m-HfO₂, Si at the Hf position adjacent to Zr at the Hf position (SiHf–ZrHf), charge +1, spin 1/2, about C1 symmetry, nucleus: Hf with 7 O at 2.02 to 2.39 Å, 2.07 Å from the atom with the most spin / HSE06 (remark: the isotropic part lacks core polarization) / smallest-magnitude principal value of the ¹⁷⁷Hf hyperfine tensor: -21.5 MHz / intermediate-magnitude principal value of the ¹⁷⁷Hf hyperfine tensor: -22.3 MHz / hafnium-177 hyperfine interaction tensor eigenvalue farthest from zero: -24.9 MHz